Computed values

compound  space group  system  method  result
HfTiGe2Si2  F222  +1.6% biaxial strain in the (010) plane  CHGNet 0.3.0 (machine-learned potential)  energy relative to the unstrained structure 3.382 meV per atom; avg. in-plane stress (+ = tension) 2.069 GPa
Cu2InGaO4  P-3m1  -  mBJ  me* 0.56 mₑ